{"compound": "Ti2N", "space_group": "P42/mnm", "system": "interstitial Cu", "method": "RPBE on r²SCAN geometries", "remark": "not checked against measurements", "solution energy of Cu relative to bulk Cu [eV]": 3.33}
{"compound": "Ta₂O₅ with an amorphous structure", "system": "one Ar atom, most favorable site in one cell, center to nearest glass atom 2.82 Å before insertion, shortest contact after insertion 2.92 Å for Ar–O", "method": "PBE0-D3(BJ) on r²SCAN+rVV10 geometries", "remark": "not checked against measurements; a learned potential made the glass", "insertion energy (from the gas phase, negative when bound) [eV]": 0.04}
{"compound": "an extra Ru atom in amorphous Si2N2O", "system": "charge +3, Fermi level at mid-gap, mean over cells' lowest sites", "method": "PBEsol on r²SCAN geometries", "remark": "not checked against measurements; a learned potential made the glass; the guest binds to a flaw of the glass in some cells", "solution energy referenced to bulk Ru [eV]": 7.72, "solution energy relative to an isolated Ru atom [eV]": -0.04}
{"compound": "TiN", "space_group": "No. 225", "system": "interstitial nickel (Niᵢ)", "method": "PBEsol on r²SCAN geometries", "remark": "not checked against measurements", "solution energy of Ni relative to bulk Ni [eV]": 6.07}
{"compound": "IrAl", "space_group": "Pm-3m", "system": "interstitial S, most stable site, S next to 2 Al and 3 Ir, S taken from H2S with release of H2", "method": "RPBE on rescaled r²SCAN geometries", "remark": "not checked against measurements; the real crystal is probably full of vacancies, unlike this ideal one; the small cell strains the interstitial, raising its energy", "E_sol (no ZPE) [eV]": 6.45, "solution energy with zero-point vibrational energy (ZPVE) evaluated at the r2SCAN level [eV]": 6.40}
{"compound": "HfSiO₄ with an amorphous structure", "system": "one Ar atom, most favorable site in one cell, center to nearest glass atom 3.32 Å before insertion, shortest contact after insertion 3.37 Å for Ar–O", "method": "PBE0-D3(BJ) on r²SCAN+rVV10 geometries", "remark": "not checked against measurements; a learned potential made the glass", "insertion energy (from the gas phase, negative when bound) [eV]": -0.28}
{"compound": "hydrogenated amorphous silicon carbonitride (a-SiCN:H, 39 at.% H, Si₃₆N₂₂C₂₈H₅₄ cell)", "system": "one CH4 molecule, at the minimum-energy site of one simulation cell, centre 2.81 Å from the closest atom of the guest-free glass, closest contact H···H = 2.33 Å", "method": "rev-vdW-DF2 on r²SCAN+rVV10 geometries", "remark": "not checked against measurements; the glass is a bond-switching model", "insertion energy (from the gas phase, negative when bound) [eV]": -0.33}
{"compound": "TiSi₂", "space_group": "No. 70", "system": "tin-for-silicon substitution (SnSi), element-rich limits at μ_i = μ_i(pure element) or where a vacancy formation energy reaches zero, other compounds neglected", "method": "PBEsol on r²SCAN geometries", "remark": "not checked against measurements", "dissolution energy of Sn from bulk Sn (Ti-rich) [eV]": 0.42, "dissolution energy of Sn from bulk Sn (Si-rich) [eV]": 1.43}
{"compound": "CoSi₂", "space_group": "No. 225", "system": "interstitial manganese (Mnᵢ)", "method": "RPBE on r²SCAN geometries", "remark": "not checked against measurements", "solution energy of Mn relative to bulk Mn [eV]": -0.61}
{"compound": "PtAl2", "space_group": "Fm-3m", "system": "Cl trapped at a vacancy of Al, Cl next to 4 Pt and 6 Al, including the vacancy's formation, Cl taken from HCl with release of H2, removed Al referred to the pure element", "method": "PBEsol on rescaled r²SCAN geometries", "remark": "not checked against measurements", "E_sol (no ZPE) [eV]": 2.90, "solution energy with zero-point vibrational energy (ZPVE) evaluated at the r2SCAN level [eV]": 2.88}
{"compound": "H-free amorphous silicon oxycarbide (9% C) with one extra Ru atom", "system": "q = 0, ensemble mean over amorphous models, lowest-energy site in each", "method": "DD-PBE0 on r²SCAN geometries", "remark": "not checked against measurements; the glass is a bond-switching model", "solution energy relative to an isolated Ru atom [eV]": -1.73}
{"compound": "additional In atom in organosilicate glass (SiCOH) containing one CH3 group for every three Si", "system": "q = +2 e, Fermi level in mid-gap, arithmetic mean over the global-minimum sites of the cells", "method": "HSE06 on r²SCAN geometries", "remark": "not checked against measurements; the glass is a bond-switching model", "solution energy relative to an isolated In atom [eV]": 1.76}
{"compound": "CuAl₂", "space_group": "No. 140", "system": "helium trapped by the copper vacancy, He next to 10 Al and 3 Cu, one Al atom moved from its own site to a site of Cu, including the vacancy's formation, He taken from He gas, removed Cu referred to the pure element", "method": "r²SCAN+rVV10 on rescaled r²SCAN geometries", "remark": "not checked against measurements", "E_sol (no ZPE) [eV]": 2.89, "solution energy with zero-point vibrational energy (ZPVE) evaluated at the r2SCAN level [eV]": 2.95}
{"compound": "WN", "space_group": "No. 221", "system": "zinc-for-nitrogen substitution (ZnN), element-rich limits at μ_i = μ_i(pure element) or where a vacancy formation energy reaches zero, other compounds neglected", "method": "optB86b-vdW on r²SCAN geometries", "remark": "not checked against measurements", "dissolution energy of Zn from bulk Zn (W-rich) [eV]": 2.40, "dissolution energy of Zn from bulk Zn (N-rich) [eV]": 3.49}
{"compound": "an extra K atom in amorphous WO3", "system": "charge +1, Fermi level at mid-gap, mean over cells' lowest sites", "method": "PBEsol on r²SCAN geometries", "remark": "not checked against measurements; a learned potential made the glass", "solution energy referenced to bulk K [eV]": -4.72, "solution energy relative to an isolated K atom [eV]": -5.65}
{"compound": "NiAl", "space_group": "No. 221", "system": "interstitial argon (Arᵢ), lowest-energy site, Ar coordinated by 4 Ni and 2 Al, relative to Ar gas", "method": "RPBE on rescaled r²SCAN geometries", "remark": "not checked against measurements; the small cell strains the interstitial, raising its energy", "E_sol (no ZPE) [eV]": 11.29, "solution energy with zero-point vibrational energy (ZPVE) evaluated at the r2SCAN level [eV]": 11.34}
{"compound": "amorphous hydrogenated carbon (a-C:H) containing 36 at.% hydrogen (C₉₆H₅₄ model)", "system": "one N2 molecule, most favorable site in one cell, center to nearest glass atom 2.86 Å before insertion, shortest contact after insertion 2.62 Å for N–H", "method": "r²SCAN+rVV10", "remark": "not checked against measurements; the glass is a bond-switching model; for the intact gas, which may also react with the glass", "insertion energy (from the gas phase, negative when bound) [eV]": -0.35, "zero-point energy correction to the solution energy [eV]": 0.02}
{"compound": "TiAl₃", "space_group": "No. 139", "system": "cobalt-for-titanium substitution (CoTi)", "method": "RPBE on r²SCAN geometries", "remark": "not checked against measurements", "defect formation energy of dissolved Co, chemical potentials fixed by bulk Co and bulk Ti [eV]": 1.25}
{"compound": "Fe_i in amorphous SiO₂", "system": "q = +3 e, Fermi level in mid-gap, arithmetic mean over the global-minimum sites of the cells", "method": "r²SCAN", "remark": "not checked against measurements; a learned potential made the glass", "solution energy referenced to bulk Fe [eV]": 7.63, "solution energy relative to an isolated Fe atom [eV]": 3.01}
{"compound": "one extra Co atom in organosilicate glass (SiCOH) with a 1:1 methyl:Si ratio", "system": "q = +2 e, Fermi level in mid-gap, arithmetic mean over the global-minimum sites of the cells", "method": "r²SCAN+rVV10 on r²SCAN geometries", "remark": "not checked against measurements; the glass is a bond-switching model", "solution energy referenced to bulk Co [eV]": 4.64, "solution energy relative to an isolated Co atom [eV]": -0.25}
{"compound": "an extra Ru atom in amorphous TiO2", "system": "charge +3, Fermi level at mid-gap, mean over cells' lowest sites", "method": "r²SCAN", "remark": "not checked against measurements; a learned potential made the glass", "solution energy referenced to bulk Ru [eV]": -0.60, "solution energy relative to an isolated Ru atom [eV]": -6.87}
{"compound": "interstitial Ru in OH-containing a-SiO₂ at one OH group per six Si", "system": "q = +3 e, Fermi level in mid-gap, arithmetic mean over the global-minimum sites of the cells", "method": "r²SCAN+rVV10 on r²SCAN geometries", "remark": "not checked against measurements; the glass is a bond-switching model", "solution energy referenced to bulk Ru [eV]": 9.09, "solution energy relative to an isolated Ru atom [eV]": 2.42}
{"compound": "Na_i in amorphous Ta₅₀Si₂₀N₃₀", "system": "initially placed in the largest voids and relaxed, averaged over sites", "method": "r²SCAN", "remark": "not checked against measurements; a learned potential made the glass", "solution energy referenced to bulk Na [eV]": 1.04}
{"compound": "a-Si:H with C_H = 10 at.% (simulation cell: H₁₂Si₁₀₈)", "system": "one triplet O2 molecule, most favorable site in one cell, center to nearest glass atom 2.8 Å before insertion, shortest contact after insertion 2.49 Å for O–Si", "method": "r²SCAN on r²SCAN+rVV10 geometries", "remark": "not checked against measurements; a learned potential made the glass; the search can miss sites where the gas takes an electron or reacts; for the intact gas, which may also react with the glass; the gas is partly an ion, which semilocal DFT favours; some of the gas's spin passes to the glass", "insertion energy (from the gas phase, negative when bound) [eV]": 0.32}
{"compound": "TaN", "space_group": "P-6m2", "system": "Ag on N's site", "method": "r²SCAN", "remark": "not checked against measurements; may not be converged with the cell's size", "heat of solution of silver (references: bulk Ag, N₂) [eV]": 12.88}
{"compound": "OSG (SiCOH) with one methyl group per three Si atoms (modeled as Si₃₀C₁₀O₅₅H₃₀)", "system": "one CO2 molecule, most favorable site in one cell, center to nearest glass atom 3 Å before insertion, shortest contact after insertion 2.72 Å for O–H", "method": "rev-vdW-DF2 on r²SCAN+rVV10 geometries", "remark": "not checked against measurements; the glass is a bond-switching model", "insertion energy (from the gas phase, negative when bound) [eV]": -0.36}
{"compound": "Cd interstitial in hydrogenated amorphous silicon nitride (a-SiN:H, 20 at.% H)", "system": "q = 0, ensemble mean over amorphous models, lowest-energy site in each", "method": "PBEsol on r²SCAN geometries", "remark": "not checked against measurements; the glass is a bond-switching model; the glass settled further in some cells", "solution energy referenced to bulk Cd [eV]": 1.28, "solution energy relative to an isolated Cd atom [eV]": 0.08}
{"compound": "Ru₂Al₃", "space_group": "No. 139", "system": "oxygen trapped by the ruthenium vacancy, O adjacent to 5 Al, relative to the defect-free crystal and gas-phase O₂, pure Ru as reservoir for the removed Ru", "method": "r²SCAN", "remark": "not checked against measurements", "E_sol (no ZPE) [eV]": -1.19, "E_sol (with ZPE) [eV]": -1.17}
{"compound": "amorphous carbon-doped silicon oxide (SiCOH) with a methyl/Si molar ratio of unity (represented by Si₂₂C₂₂O₃₃H₆₆)", "system": "one CH4 molecule, at the minimum-energy site of one simulation cell, centre 2.81 Å from the closest atom of the guest-free glass, closest contact H···H = 2.43 Å", "method": "r²SCAN on r²SCAN+rVV10 geometries", "remark": "not checked against measurements; the glass is a bond-switching model", "insertion energy (from the gas phase, negative when bound) [eV]": -0.08}
{"compound": "Ir_i in amorphous Al₂O₃", "system": "q = -1 e, Fermi level in mid-gap, arithmetic mean over the global-minimum sites of the cells", "method": "r²SCAN", "remark": "not checked against measurements; a learned potential made the glass", "solution energy referenced to bulk Ir [eV]": 4.68, "solution energy relative to an isolated Ir atom [eV]": -2.42}
{"compound": "TiAlN₂", "space_group": "No. 141", "system": "fluorine trapped by the aluminum vacancy, F next to 1 Al and 2 Ti and 4 N, one Ti atom moved from its own site to a site of Al, including the vacancy's formation, F taken from HF with release of H2, removed Al referred to the pure element", "method": "r²SCAN", "remark": "not checked against measurements", "E_sol (no ZPE) [eV]": 4.30, "E_sol (with ZPE) [eV]": 4.26}
{"compound": "Ru", "space_group": "No. 194", "system": "P bound to a monovacancy, P coordinated by 12 Ru, vacancy formation energy included, P from PH₃ releasing H₂", "method": "RPBE on rescaled r²SCAN geometries", "remark": "not checked against measurements", "E_sol (no ZPE) [eV]": 0.50, "solution energy with zero-point vibrational energy (ZPVE) evaluated at the r2SCAN level [eV]": 0.30}